DFT results

r2SCAN predicts that KGdP2O7·2H2O (P21/c, No. 14) has an isochoric specific heat at 298 K of 0.633 J/(g K).

r2SCAN gives gadolinium aluminum oxide (Gd3AlO6) (Cmc21, No. 36) an isochoric specific heat at 298 K of 0.327 J/(g K).

r2SCAN gives indium titanium oxide (In2Ti2O7) (C2/m, No. 12) an isochoric specific heat at 298 K of 0.475 J/(g K).

r2SCAN gives SrDy2O4 (Pnma) an isochoric specific heat at 298 K of 0.308 J/(g K).

r2SCAN predicts that AgTiF6 (P-1) has an isochoric specific heat at 298 K of 0.621 J/(g K).

r2SCAN predicts that alpha-SnF2 has an isochoric specific heat at 298 K of 0.436 J/(g K).

r2SCAN+rVV10 gives pyrite-type MgTe2 (Pa-3, No. 205) an isochoric specific heat at 298 K of 0.257 J/(g K).

r2SCAN+U predicts that F6 Mg1 O2 V2 (P1, No. 1) has an isochoric specific heat at 298 K of 0.786 J/(g K).

r2SCAN predicts that monoclinic CsHSO4 has an isochoric specific heat at 298 K of 0.465 J/(g K).

r2SCAN+U predicts that σ-Ni2P2O7 (P21/c) has an isochoric specific heat at 298 K of 0.614 J/(g K).

r2SCAN+rVV10 gives ordered CdTe0.25Se0.75 (Pmm2, No. 25) an isochoric specific heat at 298 K of 0.237 J/(g K).

r2SCAN+U predicts that Mo2 O23 P4 Si4 (P-1, No. 2) has an isochoric specific heat at 298 K of 0.639 J/(g K).

r2SCAN+rVV10 predicts that As1 Ba1 S3 (P21/c, No. 14) has an isochoric specific heat at 298 K of 0.368 J/(g K).

r2SCAN predicts that Li2TaO3 (Fddd) has an isochoric specific heat at 298 K of 0.473 J/(g K).

r2SCAN+rVV10 gives SnF4 (I4/mmm) an isochoric specific heat at 298 K of 0.527 J/(g K).

r2SCAN predicts that Al6 Cd4 O12 Te1 (I-43m, No. 217) has an isochoric specific heat at 298 K of 0.440 J/(g K).